First-principles data

crystal, system, method, remark, result
monoclinic HfO2, "Si–Sn defect pair (Si_Hf–Sn_Hf), charge +1, spin 1/2, about C1 symmetry, nucleus: O with 1 O at 2.14 Å and 3 Hf at 2.14 to 2.18 Å, with the most spin", HSE06 hybrid DFT, -, atomic p spin population ρp (PAW sphere) 0.518 electrons
organosilica glass (SiCOH) with equimolar CH3 and Si (model composition Si22C22O33H66), "reaction Si-CH3 + HBr → Si-Br + CH4 of one molecule with one Si-CH3 bond, in the product state for a single 1.85 Å bond selected for its low transition-state energy, attacked Si coordinated by 2 O and 2 C, leaving C by 3 H and 1 Si at 111°, 111° and 113° to that bond", r2SCAN+rVV10, the glass is a bond-switching model, Bader atomic charge Q of the attacked silicon centre 3.01 e; Bader charge of the bromine from the molecule -0.71 e